Computed values

Task: estimate the r2SCAN+rVV10 shifted to the HSE06 gap result for BaYAuSeS2 in Cmcm.
Answer: long-wavelength refractive index 2.58, ε_∞ 6.68, refractive index at 589 nm 2.79, optical birefringence (λ → ∞) 0.065, optical birefringence at 589 nm 0.094 and direct absorption edge (α = 1 μm⁻¹) 2.47 eV

Q: What does r2SCAN shifted to the HSE06 gap give for half-Heusler HfNiSn?
A: The long-wavelength refractive index is 4.28, the ε_∞ is 18.3, the refractive index at 589 nm is 4.51, the direct absorption edge (α = 1 μm⁻¹) is 1.50 eV, the computed excess of the optical onset over the energy gap is 1.04 eV and the direct absorption edge (α = 10 μm⁻¹) is 1.63 eV.